At the r²SCAN+rVV10, from the optical spectrum level, Hf₃SiC (Cmcm) shows a plasma frequency of the Drude term of 4.10 eV. At the r²SCAN, from the optical spectrum level, Ta₂ZrN₄ (C2/m) shows a plasma frequency of the Drude term of 4.68 eV. At the r²SCAN, from the optical spectrum level, Ba2TaO4 (I4/mmm) shows a plasma frequency of the Drude term of 3.40 eV. According to r²SCAN, from the optical spectrum, W6Fe7 (R-3m) has a plasma frequency of the Drude term of 1.97 eV.